Computed values

| Crystal | Case | Method | Remark | Calculated VBM–CBM gap (counting any defect levels) [eV] |
|---|---|---|---|---|
| calcium-doped Hf0.5Zr0.5O2, monoclinic P21/c polymorph, 3.12% cation-site substitution, 1.56% of O sites vacant as compensation | ε_xx = ε_yy = 0% referred to the polar phase's (001) plane, this phase's own lowest-energy orientation, one SQS realization, Zr16Hf15CaO63 | HSE06 on r²SCAN+rVV10 geometries | not checked against measurements | 5.35 |
| o-HfO2 (Pca2₁, polar) with 1.56% of O sites vacant and uncompensated | in-plane lattice fixed to that of the (001)-oriented polar phase under +2% biaxial strain, own lowest-energy orientation, Hf32O63 supercell | GGA-PBEsol | not checked against measurements | 1.65 |